Simulation summary

According to r²SCAN, Ge impurity on the Ga site at the interface between TiN(111) and GaN(10-10) (2D concentration of 0.76×10¹⁴ atoms per cm²) (remark: a nearly equal site gives another shift; an idealized interface; this method failed its lab check on Si and Ge) has a dopant-induced shift of the electron Schottky barrier of -0.07 eV.
At the r²SCAN level, GdSi2 on Si(001), with segregated Bi shows an interfacial energy σ of 0.80 J/m^2.
At the r²SCAN+rVV10 with HSE06 band edges level, CoAl(110)/Al2SiO5(101) shows an E_c − E_F at the interface of 2.73 eV.
According to r²SCAN+rVV10, P63/mmc Be(10-10) on C2/c Rb2PaF7(001) has a closest atomic contact across the interface of 1.56 angstrom and an interface dipole potential step ΔV of 0.76 eV.
According to r²SCAN+rVV10, the P-6m2 MoP(10-10)/Fd-3m Ge(100) interface has a closest atomic contact across the interface of 2.31 angstrom and an interface dipole potential step ΔV of 0.98 eV.
According to r²SCAN+rVV10 with HSE06 band edges, Fm-3m Ni(111) on R-3 Y6WO12(10-11) (remark: this method failed a lab check: a barrier's change between two metals on one substrate) has an E_c − E_F at the interface of 0.69 eV and an E_F − E_v at the interface of 3.73 eV.
At the r²SCAN level, the Al3Ba/amorphous Al2O3 interface (remark: a learned potential made the glass; this method failed a lab check: effective work function on HfO₂) shows a metal gate effective work function of 3.314 eV.
According to r²SCAN, C in place of Si at the interface of Ti5Si3(0001) on Si(111) (1.95×10¹⁴ per cm²) (remark: another sort of site lies lower; a lone dopant may differ; an idealized interface; this method failed its lab check) has an n-type Schottky barrier height of 0.43 eV and a p-type Schottky barrier height of 0.35 eV.
According to r²SCAN+rVV10, the Pm-3m MgPd(110)/Pm-3m HoTl(110) interface has a work of separation (WoS) of 2.04 J/m^2, a closest atomic contact across the interface of 2.69 angstrom and a ΔΦ (MgPd relative to HoTl) of 0.51 eV.
At the r²SCAN+rVV10 level, the R-3m Bi(0001)/Fm-3m NbN(100) interface shows a work of separation (WoS) of 0.73 J/m^2, a closest atomic contact across the interface of 2.99 angstrom and a ΔΦ (Bi relative to NbN) of 0.89 eV.
According to r²SCAN+rVV10 with HSE06 band edges, P21/m ZrS3(001) on F-43m SiC(110) has a valence band offset E_v(ZrS3) − E_v(SiC) of 0.23 eV and a conduction band offset E_c(ZrS3) − E_c(SiC) of -0.03 eV.
According to r²SCAN+rVV10, the I-42d AgAlS2(101)/P-4m2 Ga2AsP(100) [zincblende (110)] interface has a work of separation (WoS) of 0.75 J/m^2, a closest atomic contact across the interface of 2.39 angstrom and an interface dipole potential step ΔV of 0.04 eV.
According to HSE06 + SOC, MgS/In0.75Al0.25P on Ge(110) has a valence band offset E_v(MgS) − E_v(In0.75Al0.25P) of -2.174 eV, a theoretical energy gap of MgS of 4.534 eV and a theoretical energy gap of In0.75Al0.25P of 1.922 eV.
At the HSE06 + SOC level, Al0.75Ga0.25N/Al0.625Ga0.375N on AlN(10−10) shows a conduction band offset E_c(Al0.625Ga0.375N) − E_c(Al0.75Ga0.25N) of -0.153 eV, a theoretical energy gap of Al0.75Ga0.25N of 4.989 eV and a theoretical energy gap of Al0.625Ga0.375N of 4.707 eV.
At the r²SCAN+rVV10 with dielectric-dependent hybrid r²SCAN band edges level, an I-42d CuInSe2(110)/I-42d AgInS2(110) junction, fit 2 (remark: not checked against measurements) shows a valence band offset E_v(CuInSe2) − E_v(AgInS2) of 0.78 eV and a conduction band offset E_c(CuInSe2) − E_c(AgInS2) of -0.20 eV.
According to r²SCAN, Nb2Se3 on 4H-SiC(0001) has an interfacial energy σ of 2.01 J/m^2.
According to r²SCAN with HSE06 band edges, the Ba3Pb/amorphous SiO2 interface (remark: a learned potential made the glass; doubtful) has an E_F − E_v at the interface of 6.526 eV.
At the r²SCAN+rVV10 with HSE06 band edges level, Pm-3m CoGa(110) on P42/mnm RuIn3(101) (remark: this method failed a lab check: a barrier's change between two metals on one substrate) shows an E_c − E_F at the interface of 0.28 eV and an E_F − E_v at the interface of 0.28 eV.
According to r²SCAN+rVV10, the I4/mmm TiAl3(001)/P6/mmm TiB2(10-12) interface has a work of separation (WoS) of 4.01 J/m^2, a closest atomic contact across the interface of 2.16 angstrom and a ΔΦ (TiAl3 relative to TiB2) of -0.81 eV.
According to r²SCAN+rVV10, C2/m NbSb2(20-1) on Pmmn CuTe(001) has a work of separation (WoS) of 0.33 J/m^2, a closest atomic contact across the interface of 3.34 angstrom and a ΔΦ (NbSb2 relative to CuTe) of 0.23 eV.
According to a dielectric-dependent hybrid + SOC, PbGeO3/NaTaO3, strained to PbGeO3 (001) (remark: this method failed a lab check: barrier for electrons) has a conduction band offset E_c(NaTaO3) − E_c(PbGeO3) of 2.436 eV.
At the r²SCAN+rVV10 level, the I4/mcm Mo5Ge3(110)/Pnma Sn2S3(001) interface (remark: this method failed a lab check: work of separation) shows a work of separation (WoS) of 2.15 J/m^2.
According to r²SCAN+rVV10 with HSE06 band edges, Fd-3m NdMg2(100) on I41/amd ZrSiO4(110) (remark: this method failed a lab check: a barrier's change between two metals on one substrate; 4f levels left out) has an E_c − E_F at the interface of 1.22 eV and an E_F − E_v at the interface of 5.27 eV.
At the r²SCAN+rVV10 level, P42/nmc HfO2(001), distorted by relaxation, on I4/mmm WSi2(001) (remark: an idealized interface; this method failed its lab check) shows an ion-clamped inverse interfacial capacitance C_i⁻¹ of 0.1 m²/F and an EOT increase with ions held fixed of 0.0 angstrom.
According to r²SCAN with HSE06 band edges, Zr3Pd on amorphous Al2O3 (remark: a learned potential made the glass; doubtful) has an E_F − E_v at the interface of 4.501 eV.
At the r²SCAN level, Hf2Si on Si(111), with Sr segregation shows an interfacial energy σ of 0.84 J/m^2.
At the r²SCAN+rVV10 with HSE06 band edges level, a Cmce P(010)/R-3 MgTiO3(0001) junction shows a valence band offset E_v(P) − E_v(MgTiO3) of 2.07 eV and a conduction band offset E_c(P) − E_c(MgTiO3) of -2.80 eV.
According to r²SCAN+rVV10, the Pbcn W2C(010)/P63mc BeO(10-10) interface has a closest atomic contact across the interface of 1.93 angstrom and an interface dipole potential step ΔV of 0.66 eV.
At the r²SCAN+rVV10 with HSE06 band edges level, F-43m ZnSe(110) on I-42d ZnSiAs2(110) (remark: not checked against measurements) shows a valence band offset E_v(ZnSe) − E_v(ZnSiAs2) of -0.90 eV and a conduction band offset E_c(ZnSe) − E_c(ZnSiAs2) of -0.26 eV.
At the r²SCAN+rVV10 level, the P-62m Pd2Si(0001)/F-43m BP(111)B interface (remark: this method failed a lab check: work of separation) shows a work of separation (WoS) of 2.70 J/m^2.
According to r²SCAN+rVV10, the Pm-3m ScPd3(110)/Fd-3m Ag2MoO4(110) interface has a closest atomic contact across the interface of 2.01 angstrom and an interface dipole potential step ΔV of -1.22 eV.
According to r²SCAN with HSE06 band edges, CoGa on AlAs(001) (remark: this method failed a lab check: a barrier's change between two contacts on one III–V crystal; this method failed a lab check: a barrier's change between two nitrides or other such compounds on Si or Ge) has an E_c − E_F at the interface of 1.04 eV and an E_F − E_v at the interface of 0.95 eV.